Simulation summary

low-density a-InGaZnO4 (ρ = 4.75 g/cm³), Ga atom (neighbours O at 1.85, 1.88, 1.90 and 1.92 Å; H at 1.91 Å; nearest metal Ga at 3.02 Å; 1.91 Å from the defect) at an O vacancy with one H 4.1 Å away (charge 0; as H on metal; the missing O was bonded to 1 In and 2 Ga; the metals nearest to the vacant site are In at 1.7 Å, Ga at 2.3 Å, Zn at 2.3 Å, Zn at 3.8 Å and Ga at 3.8 Å) / LAK on r²SCAN geometries (remark: not checked against measurements; a learned potential made the glass; the isotropic part lacks core polarization; this form is never the stable one in HSE06) / isotropic average Tr(A)/3 of the ⁶⁹Ga hyperfine tensor 60.1 MHz / smallest-magnitude ⁶⁹Ga A-tensor principal value 56.2 MHz / ⁶⁹Ga hyperfine principal value (intermediate in magnitude) 56.5 MHz / ⁶⁹Ga hyperfine coupling Azz (largest-magnitude principal value) 67.7 MHz
Ga-Zn-O in the amorphous phase (Ga:Zn at. ratio 5:1), Ga atom (neighbours O at 1.88, 1.92, 1.96 and 1.97 Å; H at 1.68 Å; nearest metal Zn at 2.78 Å; 1.68 Å from the defect) at an O vacancy with one H 2.3 Å away (charge 0; as H on metal; the missing O was bonded to 3 Ga; the metals nearest to the vacant site are Ga at 1.8 Å, Ga at 2.0 Å, Ga at 2.2 Å, Ga at 3.1 Å and Zn at 3.4 Å) / r²SCAN (remark: not checked against measurements; a learned potential made the glass; this method's Ga and In couplings were 30 to 70% too small in two measured radicals; the isotropic part lacks core polarization; this form is never the stable one in HSE06) / isotropic average Tr(A)/3 of the ⁶⁹Ga hyperfine tensor -38.8 MHz / smallest-magnitude ⁶⁹Ga A-tensor principal value -28.8 MHz / ⁶⁹Ga hyperfine principal value (intermediate in magnitude) -42.8 MHz / ⁶⁹Ga hyperfine coupling Azz (largest-magnitude principal value) -44.8 MHz